Simulation summary

When Y3ZnAl3Si2 (P-62m) is calculated with DFT-r2SCAN, the volume-specific absorption cross-section σ_abs/V of a small sphere in H₂O (400–700 nm) is 11 μm²/μm³ and the volume-specific absorption cross-section σ_abs/V of a small sphere in H₂O (700–1350 nm) is 3.4 μm²/μm³.

We ran DFT-r2SCAN on Ni2La2AsP (P-6m2) and found that its volume-specific absorption cross-section σ_abs/V of a small sphere in H₂O (400–700 nm) is 16 μm²/μm³ and its volume-specific absorption cross-section σ_abs/V of a small sphere in H₂O (700–1350 nm) is 6.5 μm²/μm³.

We ran DFT-r2SCAN on Pt2RhMgB (P4/mmm) and found that its volume-specific absorption cross-section σ_abs/V of a small sphere in H₂O (400–700 nm) is 15 μm²/μm³ and its volume-specific absorption cross-section σ_abs/V of a small sphere in H₂O (700–1350 nm) is 3.1 μm²/μm³.

We ran DFT-r2SCAN on Ga4InCu3Y2 (P-4m2) and found that its volume-specific absorption cross-section σ_abs/V of a small sphere in H₂O (400–700 nm) is 17 μm²/μm³ and its volume-specific absorption cross-section σ_abs/V of a small sphere in H₂O (700–1350 nm) is 6.9 μm²/μm³.